Calculated properties

r2SCAN+rVV10//rev-vdW-DF2 gives the elementary step Hf(NH<sub>2</sub>)I<sub>4</sub>* → Hf(NH)I<sub>4</sub>* + H* at the Hf/N-terminated (100) surface of HfN (remark: this method puts whole depositions too far uphill; the program warned about an electronic state) a reaction energy for separately adsorbed reactants and products of -0.48 eV.